DFT results

- CH$_{3}$NC(CH$_{3}$)NCH$_{2}$ adspecies on the Al termination of Ni$_{2}$Al$_{3}$(10$\bar{1}$1): rev-vdW-DF2 shortest bond from adsorbate C to surface Al 2.06 Å, shortest bond from adsorbate N to surface Al 1.95 Å, longest C-N bond length within the adsorbate 1.47 Å, C-C bond length within the adsorbate 1.50 Å